transition-state theory on rev-vdW-DF2//r²SCAN+rVV10 (no better than guessing on published processes) gives the initial uptake of tricarbonyl(trimethylenemethane)ruthenium after the inhibitor trichloro(propyl)silane (100 Pa; a full layer wherever it stays) on bare TiN(100) versus amorphous Si3N4 with 4.3 NH2 and 4.3 NH per nm² (precursor at 10 Pa) (remark: this method missed its lab check on sticking probabilities; first steps on ideal surfaces, not a film's selectivity; one patch of a glass that a learned potential made; the limits are for a further step that takes 1 s or no time; the slab has a lower form; this approach missed its lab check on selectivity; uptake on Si3N4 is rough; uptake on TiN(100) is rough) a lower limit of log10 of the uptake rate on TiN(100) over that on Si3N4 (250 °C) of 9.7, a lower limit of log10 of the uptake rate on TiN(100) over that on Si3N4 (350 °C) of 6.0, a upper limit of log10 of the uptake rate on TiN(100) over that on Si3N4 (250 °C) of 11.6 and a upper limit of log10 of the uptake rate on TiN(100) over that on Si3N4 (350 °C) of 9.4.